First-principles data

| Formula | Space group | Case | Method | Remark | Result | observed |
|---|---|---|---|---|---|---|
| Pd₈AuSn₂ | #2 | - | PBEsol | - | electronic density of states near the Fermi level (within about 0.4 eV) 0.510 states/eV per atom | - |
| TiCoPtGa(100) surface | #119 | t_film = 5.8 Å | PBEsol | - | electronic density of states near the Fermi level (within about 0.2 eV) 0.979 states/eV per atom | - |
| TaW₂MoP₄ | #187 | - | PBEsol | - | elastic stiffness c33 502.3 GPa; elastic stiffness c44 198.9 GPa; Poisson's ratio ν_H in the Hill approximation 0.252; isotropic aggregate V_P 6.277 km/s; polycrystalline transverse sound velocity 3.616 km/s; θ_D from the mean sound velocity 490.2 K | - |
| TiIrCuAl(110) surface | #216 | t_film = 6.4 Å | vdW-DF-cx | - | work function φ 4.1 eV | - |
| InGa4Al3P8 | P-42m | Ge substituting for P (next to 1 Al, 2 Ga and 1 In), 1 in 16 | mBEEF | doubtful: it includes the strain energy of another functional's geometry | substitution energy E_sub 1.9 eV | - |
| Ni₂Sn₂Sb | #11 | - | HSEsol | - | electronic density of states near the Fermi level (within about 0.2 eV) 0.318 states/eV per atom | - |
| Hf₂Ni₄ZnIn(101̄0) surface | #164 | t_film = 3.6 Å | PBEsol | - | electronic density of states near the Fermi level (within about 0.2 eV) 0.896 states/eV per atom | - |
| Zr2TeSe | Pmc21 | - | HSE06 | - | polycrystalline transverse sound velocity 2.703 km/s; θ_D from the mean sound velocity 317.6 K | - |
| Cd8SeTe7 | R3m | - | r2SCAN+D4 | doubtful: it includes the strain energy of another functional's geometry | formation energy per atom -0.6 eV per atom | - |
| vanadium monoxide(100) surface | #129 | t_film = 9.8 Å | r2SCAN-L | - | electronic density of states near the Fermi level (within about 0.2 eV) 0.333 states/eV per atom | - |
| HfTi₅Ga₆(001) surface | #71 | t_film = 17.9 Å | r2SCAN | - | mean distance to the closest neighbouring atom 2.779 Å; film thickness measured between the outermost atomic centers 16.14 Å; separation of the closest pair of atoms 2.737 Å | - |
| TaSiC₂ | #115 | neutral C vacancy (V_C) (next to 2 Si and 2 Ta), calculated in a cell of 32 atoms | rev-vdW-DF2 | - | electronic density of states near the Fermi level (within about 0.4 eV) 0.332 states/eV per atom | - |
| Pd₂InF₈ | #12 | neutral F vacancy (V_F) (site 3 of 3), pure-element reservoirs, 33-atom supercell | PBEsol | - | energy of formation 2.7 eV | - |
| TaAl₂ | #62 | Zr substituting for Ta (Zr_Ta), site fraction 1/8 | PBEsol | - | substitution energy E_sub -0.7 eV | - |
| MgRhZn | I4/mmm | - | HSE06 | doubtful: it includes the strain energy of another functional's geometry | formation energy per atom -0.5 eV per atom | - |
| Sc₄Ru₃Si | #123 | - | r2SCAN+SOC | - | calculated band gap 0.0 eV | - |
| wurtzite zinc telluride | #186 | Mg substituting for Zn (Mg_Zn), site fraction 1/18 | LDA | - | substitution energy E_sub -0.7 eV | - |
| Sn₆SiO₈ | #119 | Fe substituting for Sn (Fe_Sn), site fraction 1/12 | PBEsol | - | net spin magnetic moment per cell 4 Bohr magnetons; largest atomic spin magnetic moment 3.142 Bohr magnetons | - |
| Mg₂Au₉ | #2 | - | HSE06 | - | electronic density of states near the Fermi level (within about 0.4 eV) 0.230 states/eV per atom | - |
| GaAlSb2 | Pmm2 | neutral Al vacancy (site 1 of 3), 24-atom cell | r2SCAN | - | average outward movement of the atoms coordinating the defect site -0.208 Å; largest displacement of a host atom 0.216 Å | - |
| Sr₂BiF₂(101) surface | #139 | t_film = 3.9 Å | HSE06 | - | work function φ 3.0 eV | - |
| ZrSi2 | C2/c | - | HSEsol | - | electronic density of states near the Fermi level (within about 0.4 eV) 0.217 states/eV per atom | - |
| Ti2Co2NiSi4 | P-3m1 | - | MS-PBEl | - | electronic density of states near the Fermi level (within about 0.4 eV) 0.428 states/eV per atom | - |
| ZnV2O4 | P3m1 | - | PBEsol | - | electronic density of states near the Fermi level (within about 0.4 eV) 0.592 states/eV per atom; electron spin polarization in an energy window around E_F 69.55 %; largest atomic spin magnetic moment 1.626 Bohr magnetons | ZnV2O4 (Fd-3m): ordered moment 0.8 μB (for V) |